{"compound": "NiCo₃Si₈", "space_group": "No. 139", "system": "neutral Ni self-interstitial, cell size N_atoms = 24", "method": "PBE", "DOS within ~0.4 eV of E_F [states/eV per atom]": 0.221}
{"compound": "AgYMg", "space_group": "No. 157", "system": "Sr on the Y site, sublattice concentration 1/9", "method": "r2SCAN", "DOS within ~0.4 eV of E_F [states/eV per atom]": 0.782}
{"compound": "WNb₂CN₂", "space_group": "No. 38", "system": "Bi on the Nb site (next to 2 C and 4 N), sublattice concentration 1/10", "method": "PBEsol", "DOS within ~0.4 eV of E_F [states/eV per atom]": 0.178}
{"compound": "SnGe₂C", "space_group": "No. 160", "method": "r2SCAN", "DOS within ~0.4 eV of E_F [states/eV per atom]": 0.054}
{"compound": "ZrHf₆N₇", "space_group": "No. 12", "system": "C on the N site (site 2 of 4), doped with 14.3% carbon", "method": "r2SCAN", "DOS within ~0.4 eV of E_F [states/eV per atom]": 0.265}
{"compound": "Pb₂Ag₅O₆", "space_group": "No. 162", "system": "Na on the Ag site (3-fold site), sublattice concentration 1/10", "method": "PBE", "DOS within ~0.4 eV of E_F [states/eV per atom]": 0.111}
{"compound": "ordered Hf₀.₂₅Zr₀.₇₅Mn₂", "space_group": "No. 156", "method": "PBEsol", "DOS within ~0.4 eV of E_F [states/eV per atom]": 1.266, "electron spin polarization in an energy window around E_F [%]": 12.93, "max. atomic spin moment m_s [μ_B]": 0.848, "mixing energy relative to ZrMn₂ and HfMn₂ in the P63/mmc structure [meV per atom]": 0.390}
{"compound": "Ni₂Ta₃Si", "space_group": "No. 227", "method": "PBE", "DOS within ~0.4 eV of E_F [states/eV per atom]": 0.834}